{"compound": "otherwise hydrogen-terminated Si(110) surface", "system": "reaction C2H2(g) → C2H2* (addition to dangling bonds; one C atom bonds to each site) at two top atoms that face each other across a trough (bare Si and bare Si), surface supercell of 1.25 nm²", "method": "transition-state theory on RPBE//r²SCAN+rVV10", "remark": "r2SCAN+rVV10 missed its lab check on barriers", "log₁₀ of the rate of crossing the barrier from the gas, per free site, in s⁻¹, at p = 1 Torr and T = 400 °C": 2.3, "log₁₀ of the rate of crossing the barrier from the gas, per free site, in s⁻¹, at p = 1 Torr and T = 600 °C": 2.8, "log₁₀ of the rate of crossing the barrier from the gas, per free site, in s⁻¹, at p = 1 Torr and T = 800 °C": 3.2, "log₁₀ of the rate of crossing the barrier from the gas, per free site, in s⁻¹, at p = 1 Torr and T = 1000 °C": 3.5}
{"compound": "hydroxylated α-cristobalite SiO2(101) (single silanols, 4.9 OH/nm²)", "system": "band of the O-H stretch of OH bonded to Hf (the 3rd highest in wavenumber of 3 such; one mode per cell) at the reacting site before the step Hf-O-H* + SiH(NMe2)3 → Hf-O-SiH(NMe2)2* + HNMe2 (earlier: HfCl4 binds at O-H and loses Cl as HCl, then H2O replaces the grafted group's Cl with OH, releasing HCl (three times)), simulation cell of 1.6 nm²", "method": "rev-vdW-DF2", "remark": "such values missed their lab check in r2SCAN+rVV10", "ν̃_harm [cm^-1]": 3683}
{"compound": "anatase TiO2 with 2 In for Ti and 1 W for Ti in 16 formula units", "system": "lowest arrangement found, stress-free, space group C2", "method": "r²SCAN+rVV10", "remark": "not checked against measurements", "ECoN(In)": 5.9, "largest deviation of In from its ideal lattice site [Å]": 0.02, "average length of the bonds to tungsten [Å]": 1.896, "shortest bond distance involving tungsten [Å]": 1.860, "ECoN(W)": 5.7, "largest deviation of W from its ideal lattice site [Å]": 0.00}
{"compound": "H-covered InN(0001)-2×2 with N adatoms", "system": "reaction NH2(g) + H* → NH3(g) (abstraction by a radical) at a surface N adatom, 1.30 nm² cell", "method": "HSE06-D3(BJ)//r²SCAN+rVV10", "remark": "r2SCAN+rVV10 missed its lab check on barriers", "transition-state energy relative to the separated reactants [eV]": -0.92, "activation energy of the reverse reaction starting from the adsorbed products [eV]": 0.04}
{"compound": "amorphous indium-gallium oxide (1:5 In:Ga)", "system": "Ga atom (bonded to 5 O at 1.91 to 1.98 Å), defect-free, melt-quenched sample 5", "method": "HSE06 on r²SCAN geometries", "remark": "such values missed their lab check; a learned potential made the glass", "C_Q(⁷¹Ga) [MHz]": 16.9}
{"compound": "CoCl2 (10-14) with one CoCl2 unit added", "system": "reaction Co(C2H5)* + Cl* → CoCl(C2H5)(g) at the added Co atom (originally bonded to 4 Cl), cell area 1.49 nm²", "method": "HSE06-D3(BJ)//r²SCAN+rVV10", "remark": "not checked against measurements; another spin state is close in energy", "desorption energy of the etching product [eV]": 0.98}
{"compound": "Cl-doped CdTe (F-43m, 4.5×10²⁰ cm⁻³, 3.12% of Te sites substituted)", "system": "periodic doping, neutral charge state, lattice vectors held at pristine r2SCAN+rVV10 values, SOC off", "method": "r2SCAN", "remark": "the same calculation in HSE06 missed its lab check", "band-filling shift of the absorption edge for as many electrons in the rigid bands of the dopant-free host [eV]": 1.109, "optical effective mass of the undoped host in the rigid-band approximation at the same electron concentration [m0]": 0.360, "unscreened intraband plasma energy ħω_p of the dopant-free host with the Fermi level rigidly shifted to the same electron density [eV]": 1.31}
{"compound": "3C-carborundum", "space_group": "F-43m", "system": "C-site Br, charge state +1", "method": "r2SCAN", "Br self-force constant (same in all directions) [eV/Å²]": 13.4}
{"compound": "rutile tin(IV) oxide", "space_group": "P42/mnm", "system": "Sn-site Ir, charge +1, spin 1, about D2h symmetry, nucleus: Sn with 6 O at 2.06 to 2.08 Å, 5.87 Å from the atom with the most spin, mean of 4 alike", "method": "PBEsol on HSE06 geometries", "remark": "the isotropic part lacks core polarization", "Fermi contact term of the ¹¹⁹Sn hyperfine interaction [MHz]": 2.60, "¹¹⁹Sn dipolar hyperfine coupling T (A∥ = a_iso + 2T) [MHz]": -0.51}
{"compound": "Pt at the bcc Mo Σ13 (431)[-111] symmetric tilt boundary", "system": "one segregated atom for every 1.01 nm² of boundary", "method": "RPBE", "remark": "only its sign in r2SCAN was checked against measurements", "change in Griffith work of interfacial separation per solute atom (Rice-Wang, negative if embrittling), solute at the energetically preferred site on either fracture surface [eV]": -0.62}
{"compound": "the reaction H2O2* → OOH* + H* on Ir(111) precovered with 1.9 (Cp) per nm²", "system": "1.61 nm² cell", "method": "harmonic transition-state theory on optB88-vdW//rev-vdW-DF2", "remark": "the same calculation in rev-vdW-DF2 missed its lab check on clean surfaces' barriers; an adsorbed state may be short-lived; the layer has a lower arrangement that the search missed", "log10 k_b (s⁻¹ per site, unit coverages) at 300 °C": 6.6}
{"compound": "gaseous CHClI", "system": "name: chloroiodomethyl radical", "method": "G0W0@ωB97X-D3(BJ)//ωB97X-D3(BJ)", "remark": "not checked against measurements", "binding energy of occupied level 1 counted down from the HOMO, degenerate levels counted once [eV]": 8.3, "binding energy of occupied level 2 counted down from the HOMO, degenerate levels counted once [eV]": 10.3, "binding energy of occupied level 3 counted down from the HOMO, degenerate levels counted once [eV]": 11.0, "binding energy of occupied level 4 counted down from the HOMO, degenerate levels counted once [eV]": 11.7, "binding energy of occupied level 5 counted down from the HOMO, degenerate levels counted once [eV]": 13.0, "binding energy of occupied level 6 counted down from the HOMO, degenerate levels counted once [eV]": 14.0}
{"compound": "HfZrO4", "space_group": "Pc", "system": "S on O's site, on the O site with 1 Hf + 2 Zr neighbours at a mean 2.11 Å, net spin 0 μB at charge 0 and 1 μB at charge -1, in a metastable form at charge 0", "method": "r2SCAN", "offset ΔQ of the potential energy curve minima for charge states 0 and -1 [amu^½ Å]": 1.21, "maximum atomic displacement between charge states 0 and -1 [Å]": 0.10}
{"compound": "single Co adatom at a close-packed step of Rh(100)", "method": "transition-state theory on r²SCAN+rVV10 with PBEsol's prefactor", "remark": "this method missed its lab check on barriers; the program warned about an electronic state; the slab's magnetism may be an artefact", "Γ_hop per path on the terrace at 25 °C [s⁻¹]": 0.011, "Γ_hop per path on the terrace at 100 °C [s⁻¹]": 9.2, "Γ_hop per path on the terrace at 250 °C [s⁻¹]": 19000, "Γ_hop per path on the terrace at 400 °C [s⁻¹]": 1.3e+06}
{"compound": "perovskite SrZrO3 with 2 Hf for Zr in 8 formula units", "system": "one quasi-random cell, stress-free, space group P21/m, pseudocubic axes a ≤ b ≤ c, single domain at 0 K and fixed strain", "method": "PBEsol", "remark": "the same calculation in r2SCAN+rVV10 missed its lab check; its force constants are noisier than usual", "smallest principal value of the zero-frequency dielectric tensor": 33.4, "middle eigenvalue of the static dielectric tensor": 36.9, "largest principal static dielectric constant": 37.4}
{"compound": "hydrogen-terminated germanium (111) with one Ge-H bond per top-layer atom", "system": "etch step (*Ge)GeH(OH)2 + H2O(g) → *GeH + GeH(OH)3(g) (H2O breaking the last Ge-Ge back bond), in-plane cell area of 1.25 nm²", "method": "transition-state theory on r²SCAN+rVV10", "remark": "this method missed its lab check on barriers", "base-10 logarithm of the reaction rate in s⁻¹ per unoccupied site, starting from the gaseous reactant at 1 Torr and 25 °C": -17.4, "base-10 logarithm of the reaction rate in s⁻¹ per unoccupied site, starting from the gaseous reactant at 1 Torr and 250 °C": -8.9, "base-10 logarithm of the reaction rate in s⁻¹ per unoccupied site, starting from the gaseous reactant at 1 Torr and 600 °C": -4.3, "log10 of the rate constant in s⁻¹ for passage from the adsorbed state through the TS at 25 °C": -13.9, "log10 of the rate constant in s⁻¹ for passage from the adsorbed state through the TS at 250 °C": -2.5, "log10 of the rate constant in s⁻¹ for passage from the adsorbed state through the TS at 600 °C": 3.5}
{"compound": "α-Al2O3", "space_group": "R-3c", "system": "Re on Al's site, net spin 2 μB at charge 0 and 1 μB at charge -1", "method": "HISS + one-dimensional multiphonon theory with HSE06 coupling", "remark": "other routes probably dominate; such values missed their lab check badly, and real capture can be far faster", "direct nonradiative multiphonon electron capture cross section at T = 300 K, initial charge state 0 [cm²]": 1.4e-22}
{"compound": "a-GeS2", "system": "one HCl molecule, deepest energy well in a single cell, centered 3.18 Å from the closest atom of the undisturbed matrix, with a closest contact of 2.30 Å between H and S", "method": "r²SCAN on r²SCAN+rVV10 geometries", "remark": "not checked against measurements; a learned potential made the glass; for the intact gas, which may also react with the glass", "solution energy E_sol (gas-phase reference, negative = bound) [eV]": -0.19}
{"compound": "hydrogen at the Σ5 (210)[001] symmetric tilt grain boundary in fcc gold", "system": "one segregated atom for every 0.76 nm² of boundary", "method": "r2SCAN", "remark": "not checked against measurements", "surface segregation energy from an interstitial site in bulk Au, solute at its most stable site on either fracture surface (negative if bound) [eV]": -0.94}
{"compound": "clean (0001) surface of ruthenium", "system": "band of the wag of H bonded to Ru and Si (2 modes per cell) at the reacting site after the step SiH3(NiPr2) → SiH3* + NiPr2*, simulation cell of 1.0 nm²", "method": "PBEsol", "remark": "not checked against measurements; the product may have lower forms", "infrared intensity I_⊥ (per cell, field perpendicular to the surface plane) [km/mol]": 0.0}
{"compound": "amorphous 2:1:2 indium-gallium-zinc oxide", "system": "In atom (bonded to 5 O; 3.17 Å from the defect) at interstitial H (charge -1; as H on metal; nearest metals Zn at 1.7 Å, Zn at 1.7 Å, In at 3.2 Å, In at 3.2 Å and Zn at 3.5 Å)", "method": "LAK on r²SCAN geometries", "remark": "such values missed their lab check, which had only other elements; a learned potential made the glass; usually not the lowest form at this charge", "C_Q (e²qQ/h) of ¹¹⁵In [MHz]": 306}
{"compound": "the aqueous oxidation of the Si-Si bond of SiH2(SiH3)-SiH3 (a cluster model of silicon) by HO2⁻", "system": "no further explicit waters, etchant at 1 mol/L, an alternative to the lowest path found, multistep oxidation", "method": "PBE0-D3(BJ)/SMD//B3LYP-D4", "remark": "this method missed its lab check; rough, as a constrained structure stands in for a saddle; with so few waters the barrier may be far off", "ΔG‡ at 25 °C (maximum rise in G from the reactants or any prior minimum) [kJ mol⁻¹]": 31.1}
{"compound": "amorphous indium-zinc oxide (1:5 In:Zn)", "system": "O atom (bonded to 2 In and 2 Zn; 2.63 Å from the defect) at an O vacancy (charge +2; the missing O was bonded to 2 In and 2 Zn; nearest metals In at 2.2 Å, Zn at 2.2 Å, In at 2.4 Å, Zn at 2.5 Å and Zn at 3.2 Å)", "method": "r2SCAN", "remark": "such values missed their lab check; a learned potential made the glass; the structure isn't a minimum in HSE06", "¹⁷O quadrupole coupling constant (C_Q) [MHz]": 2.72, "quadrupolar asymmetry parameter η_Q": 0.85}
{"compound": "aqueous Si-O bond cleavage by the HF + H3O⁺ pair in the silylated oxide or low-k film cluster model Si(OH)3-OSi(CH3)3", "system": "extra explicit H2O: 3, etchant: 1 mol/L, preassociated, mechanism: associative", "method": "ωB97M-V/SMD//B3LYP-D4", "remark": "this method missed its lab check", "electronic energy ΔE of the prereaction complex referenced to the free reactants [kJ mol⁻¹]": -47.2, "electronic energy of the first transition state (Si–F bond formation with 3 hydrogen transfers) with respect to the isolated reactants [kJ mol⁻¹]": -15.6, "ΔE_elec of the first intermediate (adduct) vs. separated reactants [kJ mol⁻¹]": -60.8, "E_el(TS2, H transfer) − E_el(separated reactants) [kJ mol⁻¹]": -29.7, "INT2 (adduct) electronic energy relative to infinitely separated reactants [kJ mol⁻¹]": -40.1, "electronic energy of the third saddle point (H transfer) relative to the separated-reactant limit [kJ mol⁻¹]": -38.2}
{"compound": "rhombohedral dibismuth tritelluride", "system": "interstitial Mo atom", "method": "r²SCAN+rVV10", "Bader charge of the Mo atom in charge state +3 [e]": 0.91}
{"compound": "amorphous indium-zinc oxide (2:1 In:Zn)", "system": "O atom (bonded to 1 In and 3 Zn at 1.93 to 2.24 Å), defect-free, melt-quenched sample 6", "method": "r2SCAN", "remark": "such values missed their lab check; a learned potential made the glass", "¹⁷O quadrupole coupling constant (C_Q) [MHz]": 1.22, "quadrupolar asymmetry parameter η_Q": 0.44}
{"compound": "ligand redistribution Nb(CH3)3Cl2(g) + BH3(g) → NbH(CH3)2Cl2(g) + BH2CH3(g)", "method": "ωB97X-D3(BJ)", "d(Nb-C) for the reacting bond of reactant 1 [Å]": 2.13, "Mayer bond order of the first reactant's reacting niobium–carbon bond": 1.13, "Hirshfeld charge of Nb in the first reactant [e]": 0.79, "bond distance d(B–H) (reactant 2, reacting bond) [Å]": 1.20, "Mayer bond index for the B-H bond that reacts in the second reactant": 0.98, "net atomic charge of B in the second reactant from Hirshfeld analysis [e]": 0.18}
{"compound": "clean (100) surface of NiO", "system": "reaction Ni* + 2 HCl(g) + CO(g) → Ni vacancy holding 2 H + NiCl2(CO)(g) at a top Ni atom (originally bonded to 5 O), cell area 1.38 nm²", "method": "RPBE//r²SCAN+rVV10", "remark": "not checked against measurements; another spin state is close in energy", "overall reaction energy per atom removed [eV]": -0.73}
{"compound": "monoclinic Hf0.5Zr0.5O2 (P21/c) with Ca on 3.12% of its metal sites, 1.56% of its O sites vacant as charge compensation and an extra 1.56% vacant without it", "system": "zero stress, one Zr16Hf15CaO62 special quasirandom structure (SQS)", "method": "r²SCAN+rVV10", "average Born effective charge of Ca [e]": 2.65, "average Born effective charge of Hf [e]": 5.17, "average Born effective charge of Zr [e]": 5.10, "average Born effective charge of O [e]": -2.61}
{"compound": "anatase titanium(IV) oxide", "system": "Ti-site Co, charge +1, spin 1, about Cs symmetry, nucleus: Ti with 6 O at 1.94 to 2.00 Å, 3.01 Å from the atom with the most spin", "method": "HSE06", "remark": "a lower, rearranged state exists", "Voronoi spin population of the atom [electrons]": 0.002, "PAW-sphere s spin population of the atom [electrons]": 0.001, "net p-electron spin within the atom's projector augmented-wave sphere [electrons]": 0.001, "d-projected spin magnetization within the atom's PAW sphere [electrons]": 0.001}
{"compound": "antimonselite (antimony(III) selenide)", "system": "interstitial Ag atom", "method": "r²SCAN+rVV10", "nearest-neighbour distance d_NN of Ag (neighbour: Se), charge +3 [Å]": 2.52, "nearest-neighbour distance d_NN of Ag (neighbour: Se), charge +1 [Å]": 2.51, "nearest-neighbour distance d_NN of Ag (neighbour: Se), charge -1 [Å]": 2.62}
{"compound": "S diffusion along the Σ17 (410)[001] symmetric tilt grain boundary in fcc Cu", "method": "r2SCAN", "remark": "this method missed its lab check", "total activation energy for diffusion along [001] [eV]": 0.61, "total activation energy for diffusion along [1-40] [eV]": 1.40}